Calculations on an O atom (bonded to 1 In, 1 Ga and 2 Zn; 2.91 Å from the defect) at an O vacancy holding one H (charge +1; as H on metal; the missing O was bonded to 1 In, 1 Ga and 2 Zn; nearest metals Zn at 1.8 Å, In at 2.2 Å, Zn at 2.3 Å, Zn at 3.0 Å and Ga at 3.1 Å) in amorphous InGaZnO4 (cooled at 3 K/ps) with r2SCAN (remark: such values missed their lab check; a learned potential made the glass) yield a ¹⁷O NMR quadrupolar coupling parameter C_Q of -1.39 MHz and a quadrupolar asymmetry parameter ηQ of 0.81.